Simulation summary

H3O⁺-mediated Si–O bond hydrolysis in SiF3–OSiH3 (SiO2 cluster model) in aqueous solution, 1 M etchant, 3 more waters treated explicitly, associative channel by PBE0-D3(BJ)/SMD//B3LYP-D4 (remark: this method missed its lab check; probably too high, as the hydronium must stay beside the bond) -> ΔGRC relative to isolated reactants (T = 25 °C) 34.8 kJ/mol, free energy of TS1 (Si–O formation with H transfer) relative to the isolated reactants at 25 °C 57.1 kJ/mol, ΔG of the first intermediate (adduct) vs. separated reactants at 25 °C 52.4 kJ/mol, Gibbs free energy of the second transition state (H transfer) relative to the separated reactants at 25 °C 64.2 kJ/mol, Gibbs free energy change from the separated reactants to the second intermediate, an adduct, at 25 °C 59.4 kJ/mol, Gibbs free energy of TS3 (H transfer) relative to the separated reactants at 25 °C 58.5 kJ/mol